formula	space group	method	electronic density of states near the Fermi level (within about 0.4 eV) [states/eV per atom]
In4Ga2N3As3	P3m1, #156	DFT-PBEsol	0.159